Calculations on the reaction Al(EtCp)Cl* → AlCl* + (EtCp)* on Al/Co-terminated CoAl(110) with optB88-vdW//rev-vdW-DF2 (remark: this method puts whole depositions too far uphill) yield a surface reaction energy ΔE, each adsorbate in its own cell of 0.06 eV.
Calculations on cleavage of bromine from surface-bound SiBr3I, with SiBr2I and Br both staying adsorbed, on C54-TiSi2(111) terminated by silicon with RPBE//rev-vdW-DF2 (remark: not checked against measurements) yield a surface reaction energy ΔE, each adsorbate in its own cell of -0.78 eV.
With RPBE//rev-vdW-DF2, we obtain for the reaction Rh(Me-amd)(CO)2* + H* → Rh(CO)2* + HMe-amd* on Si-terminated MnP-type RhSi(011) (axes b < a < c) (HMe-amd: N,N'-dimethylacetamidine, Me-amd: N,N'-dimethylacetamidinate) (remark: this method puts whole depositions too far uphill) a surface reaction energy ΔE, each adsorbate in its own cell of -0.90 eV.
With rev-vdW-DF2, we obtain for the reaction CH3NC(CH2)O* → CH3NC(CH)O* + H* on Ru(10-11) (remark: not checked against measurements) a surface reaction energy ΔE, each adsorbate in its own cell of -0.14 eV.
With optB88-vdW//rev-vdW-DF2, we obtain for breakdown of CC(O)O already adsorbed on rhodium (211) into CO2* and adsorbed C (remark: not checked against measurements) a surface reaction energy ΔE, each adsorbate in its own cell of -0.23 eV.
Calculations on the reaction O-H* + MoO2Cl2 → O-MoO2Cl* + HCl at a full inhibitor layer of ethanol (bound by EtOH + OH* → C2H5O* + H2O; 4.1 per nm²), less one molecule per cell, on amorphous TiO2 surface bearing 4.1 OH groups per nm² (1.46 nm² cell) with rev-vdW-DF2//r²SCAN+rVV10 (remark: not checked against measurements; one patch of a glass that a learned potential made) yield a reaction energy including product desorption, relative to the separated reactants of 0.36 eV.
Calculations on splitting of chemisorbed CH3CC into adsorbed CH2CC and a hydrogen adatom on Al-terminated θ-CuAl2(001) with rev-vdW-DF2 (remark: not checked against measurements; the surface itself rearranges) yield a surface reaction energy ΔE, each adsorbate in its own cell of 0.04 eV.
Calculations on the step H2O* + Br* → HBr* + OH* on Mo(110) with a preadsorbed Br coverage of 6.2 nm⁻² (1.12 nm² cell) with optB88-vdW//rev-vdW-DF2 (remark: not checked against measurements) yield a surface reaction energy ΔE, each adsorbate in its own cell of 1.03 eV.
With HSE06-D3(BJ)//r²SCAN+rVV10, we obtain for the reaction Ru(tmm)(CO)3 → Ru(tmm)(CO)2* + CO (Ru(tmm)(CO)3 = tricarbonyl(trimethylenemethane)ruthenium) at a full inhibitor layer of butanethiol (bound by BuSH + OH* → C4H9S* + H2O; 3.1 per nm²), less one molecule per cell, on amorphous Ta2O5 surface bearing 4.7 OH groups per nm² (1.27 nm² cell) (remark: not checked against measurements; one patch of a glass that a learned potential made; the slab has a lower form) an energy change of reaction from isolated reactants to adsorbed products of 0.56 eV and a reaction energy including product desorption, relative to the separated reactants of 0.89 eV.
Calculations on the splitting of an AlBr adsorbate into aluminum and bromine adatoms on the Al3Ta(110) face terminated by its aluminum layer with optB88-vdW//rev-vdW-DF2 (remark: this method puts whole depositions too far uphill; the surface itself rearranges) yield a surface reaction energy ΔE, each adsorbate in its own cell of -0.28 eV.
With r²SCAN+rVV10//rev-vdW-DF2, we obtain for the reaction NH3* → NH2* + H* on Ni/Si-terminated NiSi(111) (remark: not checked against measurements) a surface reaction energy ΔE, each adsorbate in its own cell of -0.56 eV.
With optB88-vdW//rev-vdW-DF2, we obtain for cleavage of Ir(CH2CHCH2)(CO)3* into Ir(CO)3* and CH2CHCH2* on IrSi(011) terminated by Si (axis convention b < a < c) (remark: this method puts whole depositions too far uphill) a surface reaction energy ΔE, each adsorbate in its own cell of -0.89 eV.
With optB88-vdW//r²SCAN+rVV10, we obtain for the reaction benzotriazole → C6H5N3* (with its ring open) on pristine Cu(111) (0.88 nm² cell) (remark: not checked against measurements) an energy change of reaction from isolated reactants to adsorbed products of -0.42 eV.
With optB88-vdW//r²SCAN+rVV10, we obtain for the reaction O-[C5H13O2Si]* + Hf(NMe2)4 → O-Hf(NMe2)3* + [C5H13O2Si]NMe2 (Hf(NMe2)4 = tetrakis(dimethylamido)hafnium) at a full inhibitor layer of trimethoxy(propyl)silane (bound by Si(nPr)(OMe)3 + H* → SiC5H13O2* + CH4O; 2.0 per nm²) on W native oxide, modeled as a-WO3 with 4.1 OH/nm² (1.46 nm² cell) (remark: not checked against measurements; one patch of a glass that a learned potential made) a reaction energy including product desorption, relative to the separated reactants of -0.26 eV.
Calculations on the reaction Al(CH3CH(CH2)CH3)(CH2CHCH2)* → Al(CH3CH(CH2)CH3)* + CH2CHCH2* on Al/Ni-terminated NiAl(110) with optB88-vdW//rev-vdW-DF2 (remark: this method puts whole depositions too far uphill) yield a surface reaction energy ΔE, each adsorbate in its own cell of 0.17 eV.
Calculations on the reaction [C2H3O2]* + RuCp2 → C5H5* + [C2H3O2]Ru(C5H5) (RuCp2 = bis(cyclopentadienyl)ruthenium) at a full inhibitor layer of acetic acid (bound by AcOH + OH* → C2H3O2* + H2O; 0.7 per nm²) on methylated amorphous SiO2 as a model for SiOCH, with 2.8 Si–CH3 nm⁻² and 1.4 OH nm⁻² (1.45 nm² cell) with rev-vdW-DF2//r²SCAN+rVV10 (remark: not checked against measurements; one patch of a glass that a learned potential made; the by-product is still bonded; the slab may have a lower form) yield an E_rxn (isolated reactants to intermediate, byproduct retained) of 1.97 eV.
With optB88-vdW//rev-vdW-DF2, we obtain for the reaction Ni(iPr-amd)* → Ni* + iPr-amd* on Ni-terminated δ-Ni2Si(100) (axes b < a < c) (iPr-amd: N,N'-diisopropylacetamidinate) (remark: this method puts whole depositions too far uphill) a surface reaction energy ΔE, each adsorbate in its own cell of -0.04 eV.
Calculations on the etch step (*Si)2(*SiH)SiF + HF(g) + H2O(g) → (*Si)2SiF2 + *SiH2 + H2O(g) (HF breaking the Si-Si dimer bond, with H2O as the proton's relay; doped with P; P in place of a subsurface Si, two bonds from the site) on H-terminated Si(100)-(2×1) (one H per dimer atom) (1.18 nm² cell) with HSE06-D3(BJ)//r²SCAN+rVV10 (remark: not checked against measurements; a state is metallic, and so sensitive to the k-mesh; for very heavy doping, and the dopant's effect is uncertain by about 0.1 eV; its electronic state is in doubt) yield an energy of reaction for infinitely separated reactants and products of -1.20 eV, a ΔE (separated reactants → adsorbed products) of -1.39 eV and an energy required to desorb the volatile reaction product of 0.19 eV.
With r²SCAN+rVV10//rev-vdW-DF2, we obtain for CH3NCH(a) → CH3N(a) + CH(a) at the Si-terminated NbSi2(10-12) surface (remark: not checked against measurements) a surface reaction energy ΔE, each adsorbate in its own cell of -1.20 eV.
Calculations on the reaction Ti(NH2)I4* → Ti(NH)I4* + H* on N/Ti-terminated TiN(100) with optB88-vdW//rev-vdW-DF2 (remark: this method puts whole depositions too far uphill) yield a surface reaction energy ΔE, each adsorbate in its own cell of 0.64 eV.
With RPBE//rev-vdW-DF2, we obtain for CH3 loss from Si(CH3)2(OC(CH3)(CHC(CH3)(O)))* to give Si(CH3)(OC(CH3)(CHC(CH3)(O)))* and CH3* on Co(0001) (remark: not checked against measurements) a surface reaction energy ΔE, each adsorbate in its own cell of 0.01 eV.
Calculations on the reaction H(g) + F* → HF(g) (abstraction by a radical) at a surface Si atom at a step's edge on otherwise H-covered 4H-SiC(000-1) with bilayer steps (a neighbouring Si bears H, 2.62 nm² cell) with r²SCAN+rVV10 (remark: not checked against measurements) yield an E_rxn (separated products vs. separated reactants) of 0.74 eV.
With HSE06-D3(BJ)//r²SCAN+rVV10, we obtain for the reaction InMe3 → InMe2* + Me* (dissociative adsorption) on bare β-Si3N4(0001) (1.50 nm² cell) (remark: not checked against measurements; other bonds change too) a relative energy of the product (non-interacting reactants taken as zero) of -6.14 eV.
With r²SCAN+rVV10//rev-vdW-DF2, we obtain for the dissociation of adsorbed CH2CHCCH2 into adsorbed CH2CHCCH and H on Ir(211) (remark: not checked against measurements) a surface reaction energy ΔE, each adsorbate in its own cell of -0.66 eV.